Computed values

* Pb2BiVO6 [Pmm2]: MACE-MPA-0 (machine-learned potential) lowest optical-branch frequency at the BZ center (negative for an imaginary mode) -164.6 cm^-1